crystal; symmetry; case; functional; net magnetic moment [μB per atom]
(100) vanadium(IV) oxide surface; I4/m; 15.0 Å film; SOGGA; 0.33